CsSbF4 (C2), (100) surface, 3.8 Å film by DFT-HSE06 => average nearest-neighbour interatomic distance 2.132 Å, film thickness t from the outermost nuclear positions 2.571 Å, smallest interatomic separation 1.918 Å
ScNbGe, film with its surfaces parallel to the (001) planes, about 7 Å thick, orientation given in the ordered crystal's axes, with arsenic in place of the outermost scandium by DFT-PBEsol => average nearest-neighbour interatomic distance 2.747 Å, vertical height h between the lowest and highest atoms 4.494 Å, dNN between a substituted site and the rest of the film 2.751 Å